Computed values

Formula & Space group & Method & Remark & Bulk modulus [GPa] & observed \\
\hline
Ga3PAs2 & I-4m2 & GFN1-xTB (tight binding) & - & 61 & - \\
monoclinic lanthanum lutetium oxide & #12 & MACE-MPA-0+D3(BJ) (machine-learned potential) & - & 130 & - \\
B1 hafnium(III) nitride & - & PBE & - & 270 & bulk modulus 306 GPa (rock salt, from single-crystal elastic constants) \\
orthorhombic CoAuSi2 & #31 & SevenNet-0 (machine-learned potential) & doubtful: it relaxed to a cell whose proportions differ from the given one's by over 8% & 135 & - \\
rock-salt InSb & Fm-3m & LDA & - & 60 & InSb (phase not stated): bulk modulus 46.9 GPa (298 K, cubic, from single-crystal elastic constants) \\
ScBP2 & C2/m & PET-MAD-S 1.6 (machine-learned potential) & - & 104 & - \\
hexagonal indium(II) sulfide & #187 & PBE+D3(BJ) & - & 30 & - \\
rhombohedral ZrSn3S8 & #166 & PET-OMat-S+D3(BJ) (machine-learned potential) & - & 42 & - \\
rhombohedral In5Al2P4As3 & #160 & GFN1-xTB (tight binding) & - & 61 & - \\
cubic ordered GaP0.25Sb0.75 & #215 & r2SCAN & - & 60 & - \\
tetragonal Ga2AlNAs2 & #119 & PBEsol & - & 91 & - \\
cubic HfNiGe & #216 & r2SCAN & - & 159 & - \\
monoclinic TiVO4 & #7 & MACE-MPA-0 (machine-learned potential) & - & 154 & - \\
tetragonal ordered In0.2Ga0.8As & #119 & SevenNet-l3i5 (machine-learned potential) & - & 57 & - \\
CsCl-type ruthenium monosilicide & - & BLYP & - & 204 & - \\
hexagonal YGaGe & #189 & PET-OMAD-S (machine-learned potential) & - & 70 & - \\